First-principles data

trigonal BiSSbSe2 (P3m1) by r2SCAN+D3(BJ) -> lowest zone-center optical phonon frequency (negative if imaginary) 43.48 1/cm
monoclinic Cu2HfNa2Te4 (C2/m) by MACE-MPA-0 (machine-learned potential) -> lowest zone-center optical phonon frequency (negative if imaginary) 25.58 1/cm
tetragonal Mg6NiPd4Pt (I4/mmm) by r²SCAN -> lowest zone-center optical phonon frequency (negative if imaginary) 83.06 1/cm
rhombohedral STe4Zn5 (R3m) by Stillinger-Weber (force field) -> lowest zone-center optical phonon frequency (negative if imaginary) 36.90 1/cm
orthorhombic SSe3Sn4 (Pmmm), on the lattice of Pb4SSe3 by HSE06 -> lowest zone-center optical phonon frequency (negative if imaginary) -129.1 1/cm
BaAg2Si2 (I4/mmm) by PET-OMat-S (machine-learned potential) -> lowest zone-center optical phonon frequency (negative if imaginary) 70.40 1/cm
orthorhombic Al6AsP5 (C222), +0.8% uniaxial strain along [010] by PBEsol -> lowest zone-center optical phonon frequency (negative if imaginary) 107.3 1/cm, average lattice thermal conductivity at room temperature 39.22 W/(m·K), isotropic average of the lattice thermal conductivity tensor at room temperature in the absence of isotopic disorder 39.22 W/(m·K)
trigonal SnTe6Ti2 (P-31m) by HSE06+D3(BJ) -> lowest zone-center optical phonon frequency (negative if imaginary) 37.39 1/cm
15R-ZnS (R3m) by r²SCAN -> lowest zone-center optical phonon frequency (negative if imaginary) 49.55 1/cm, average lattice thermal conductivity at room temperature 32.51 W/(m·K), lattice thermal conductivity perpendicular to the c axis at room temperature 33.11 W/(m·K), isotropic average of the lattice thermal conductivity tensor at room temperature in the absence of isotopic disorder 35.95 W/(m·K) [lab value: ZnS (phase not stated): thermal conductivity = 27 W/(m K) (grade ZnS(m)); ZnS (wurtzite, P63mc): thermal conductivity = 27 W/(m K) (in the basal plane)]
tetragonal AuBa2CoN (P4/mmm), at 1.5 GPa by PET-OMat-S (machine-learned potential) -> lowest zone-center optical phonon frequency (negative if imaginary) 41.92 1/cm
cubic AgHfInPd (F-43m) by HSE06 -> lowest zone-center optical phonon frequency (negative if imaginary) 101.3 1/cm
monoclinic Cl4KRb2Tl (P2/m) by LDA -> lowest zone-center optical phonon frequency (negative if imaginary) 36.66 1/cm
3R-AgInO2, +1% uniaxial strain along [11-20] by r²SCAN -> lowest zone-center optical phonon frequency (negative if imaginary) 81.93 1/cm
Sc2HfN2 (Immm) by PET-OMat-S (machine-learned potential) -> lowest zone-center optical phonon frequency (negative if imaginary) 170.7 1/cm
monoclinic Al2O3 (C2/m) by r²SCAN -> lowest zone-center optical phonon frequency (negative if imaginary) -105.0 1/cm, direction-averaged optical dielectric constant 3.040, mean long-wavelength refractive index 1.744 [lab value: Al2O3 (amorphous): electronic permittivity = 3.2; Al2O3 (phase not stated): refractive index = 1.761 (at 589 nm)]
CsRb2Cl3 (P-3m1) by PBEsol -> lowest zone-center optical phonon frequency (negative if imaginary) 45.63 1/cm, direction-averaged optical dielectric constant 2.438, mean long-wavelength refractive index 1.562, signed birefringence (n_ε − n_ω) 0.001
CaCdH2O2F2 (Pm) by r²SCAN -> lowest zone-center optical phonon frequency (negative if imaginary) 81.70 1/cm, direction-averaged optical dielectric constant 2.574, mean long-wavelength refractive index 1.604
spinel MgO4Ti2, -1% uniaxial strain along [001] by PBEsol -> lowest zone-center optical phonon frequency (negative if imaginary) 168.0 1/cm
trigonal Al2C (P-3m1) by rVV10 -> lowest zone-center optical phonon frequency (negative if imaginary) 271.2 1/cm
tetragonal BiZnZr (I4/mmm) by PET-OMat-S (machine-learned potential) -> lowest zone-center optical phonon frequency (negative if imaginary) 58.82 1/cm
trigonal AlCuNiZr (P-3m1) by HSE06 -> lowest zone-center optical phonon frequency (negative if imaginary) 123.6 1/cm
tetragonal HgMg2Se4Zn (I-42m) by PBEsol -> lowest zone-center optical phonon frequency (negative if imaginary) 39.48 1/cm
rhombohedral Ag2Br6GeSn (R3) by r²SCAN -> lowest zone-center optical phonon frequency (negative if imaginary) 25.86 1/cm, mean long-wavelength refractive index 2.076
Na4ZnAs2 (R-3m), -2.4% biaxial strain in the (0001) plane, other dimensions held by HSE06 -> lowest zone-center optical phonon frequency (negative if imaginary) 40.15 1/cm